Computed values

Task: estimate the MACE-MPA-0 (machine-learned potential) result for Ir3Zn7 in C2/m.
Answer: lowest q = 0 optical phonon frequency ν_opt (minus sign if imaginary) 58.22 cm^-1

Q: What does rVV10 give for Te2As2Se in R-3m, No. 166?
A: The lowest q = 0 optical phonon frequency ν_opt (minus sign if imaginary) is 37.92 cm^-1.

Task: estimate the PET-OMAD-S (machine-learned potential) result for Rh2In3 in P-3m1, No. 164.
Answer: lowest q = 0 optical phonon frequency ν_opt (minus sign if imaginary) 104.7 cm^-1

Task: estimate the GGA-PBEsol result for Cu8In in I4/mmm, No. 139.
Answer: lowest q = 0 optical phonon frequency ν_opt (minus sign if imaginary) 110.0 cm^-1